Computed values

With SCAN+rVV10, we obtain for CoAl$_2$ in Fm$\bar{3}$m a volume of 14.4 A^3/atom.
With DFT (PBEsol), we obtain for PtS in P42/mmc (remark: without LO-TO splitting) a highest-frequency Γ mode without LO–TO splitting of 477 cm⁻¹.
With DFT (r2SCAN), we obtain for CdAlNO in Pmc2$_1$ a m$_e$* of 0.24 m₀.
With PET-OMAD-S (machine-learned potential), we obtain for BaTeSe2 in P4mm a lowest q = 0 optical phonon frequency ν$_{opt}$ (minus sign if imaginary) of 49.22 cm⁻¹.
With DFT (PBEsol), we obtain for Ba$_3$Sc$_2$WO$_9$ in P$\bar{3}$m1 a K$_0$ of 144 GPa.
Calculations on ordered LaCr$_2$Si$_{0.5}$Ge$_{1.5}$C in I4mm with PBEsol+DMFT yield a long-time d-shell moment in the paramagnet (maximum over sites) of 1.068 μ_B, a largest instantaneous d-shell magnetic moment of 2.198 μ_B and a quasiparticle mass enhancement factor m*/m$_b$ of 2.155.
Calculations on ordered CdAs$_{0.75}$P$_{1.25}$ in P2 with DFT (PBEsol) (remark: doubtful) yield an ε$_s$ of 17.3.
Calculations on VO$_3$ in P6$_3$22 with LDA+U (remark: doubtful: the run may have ended in a false, metastable or unconverged electronic or spin state) yield a total magnetic moment per atom of 0.00 μB/atom.
Calculations on RbMgP in P4/nmm with PET-OMat-S (machine-learned potential) yield a second-order elastic constant C$_{44}$ of 13.11 GPa, a Poisson's ratio (Voigt–Reuss–Hill average) of 0.208, a polycrystalline P-wave velocity of 4.095 km s⁻¹, a speed of sound (shear waves, polycrystal) of 2.486 km s⁻¹ and a θ$_D$ from elastic constants of 271.1 K.
With DFT (r2SCAN), we obtain for LaOsH$_6$ in R$\bar{3}$m a formation energy from the elements of -0.31 eV/atom.
With GLLB-SC, we obtain for MgCN$_2$ in R$\bar{3}$m (+1.5% (0001) biaxial strain) a calculated minimum direct band gap of 7.180 eV.
With DFT (PBEsol), we obtain for KRbSe in F$\bar{4}$3m a lowest q = 0 optical phonon frequency ν$_{opt}$ (minus sign if imaginary) of 97.45 cm⁻¹, a relative permittivity ε$_r$ (electronic contribution, averaged over directions) of 3.393, a n$_∞$ (orientational average) of 1.842 and a birefringence Δn (n$_e$ − n$_o$) of 0.000.
With DFT (PBEsol), we obtain for ScZrRuPt in F$\bar{4}$3m a volume of 17.1 A^3/atom.
Calculations on PtAu in P4/mmm (1/1 SL) with DFT-LDA yield a volume of 15.6 A^3/atom.
Calculations on NaLi2SeCl in I4mm with DFT (PBEsol) yield a volume of 22.2 A^3/atom.
Calculations on ZrCoNiSi2 in I-4m2 (-2% uniaxial strain along [001]) with DFT-LDA yield a total magnetic moment per atom of 0.15 μB/atom.
Calculations on Pb$_3$HgTe$_4$ in C2/m with DFT (PBEsol) (remark: without LO-TO splitting) yield a highest-frequency Γ mode without LO–TO splitting of 110 cm⁻¹.
With DFT (r2SCAN), we obtain for Ba$_2$ZrSnO$_6$ in Fm$\bar{3}$m (at p = 3 GPa) an ε$_s$ of 22.6.
With DFT (r2SCAN), we obtain for CaLuRh$_2$ in Cmmm a mean density of states in a window of roughly ±0.4 eV centred on E$_F$ of 0.347 states/eV per atom and a maximum zone-centre phonon frequency ω$_{max}$ of the modelled cell of 234.0 cm⁻¹.
Calculations on IrRhCdGa in F$\bar{4}$3m with DFT (r2SCAN) yield a mass density of 13.21 g/cm³, a mean NN distance of 2.691 Å, a cell parameter a of 6.214 Å and an average distance from the Cd site to its 8 nearest neighbors of 2.691 Å.
Calculations on LuCuO$_2$ in R$\bar{3}$m (+2% (10$\bar{1}$0) biaxial strain) with DFT (PBEsol) yield a total energy per atom referenced to zero strain of 9.873 meV per atom and a mean in-plane stress σ$_∥$ (positive = tensile) of 5.409 GPa.
With DFT (PBEsol), we obtain for ordered SnSe$_{0.8}$Te$_{0.2}$ in R$\bar{3}$m a formation energy from the elements of -0.41 eV/atom.
Calculations on Be$_2$CdPbSe$_4$ in I$\bar{4}$ with DFT (PBEsol) yield a second-order elastic constant C$_{44}$ of 16.44 GPa.
Calculations on CaMgAsH in P4/nmm with hybrid DFT (HSE06) (remark: without LO-TO splitting) yield a highest-frequency Γ mode without LO–TO splitting of 897 cm⁻¹.